DFT results

## FeIrPt6 in I4/mmm
DFT-r2SCAN results
remark: without LO-TO splitting
highest zone-center phonon frequency: 217 cm-1

## Mg2AuGa2 in C2/m, Li substituting for Au, 1 in 6
DFT-PBEsol results
substitution energy: 0.9 eV

## Sn2Ge3SeTe4 in Imm2, (1 0 0) surface plane, 8.4 Å thick film
DFT-r2SCAN results
electron affinity: 4.1 eV

## Mn4FeNi5 in C2/m
DFT-PBEsol results
formation energy: 0.1 eV/atom

## CsTiTeSe in Cc
r²SCAN+SOC results
remark: doubtful
mean electron effective mass: 1.90 m_e

## anticotunnite lithia, palladium replacing lithium (Pd_{Li}) (3-fold site), with 12.5% palladium
AM05 results
net spin moment of the cell: 1 μB
largest spin moment on one atom: 0.600 μB

## In3GaPSb3 in R3m
DFT-r2SCAN results
computed band gap: 0.0 eV

## ScNiSn in F-43m, (110) surface, 10.8 Å film
vdW-DF-cx results
computed band gap: 0.0 eV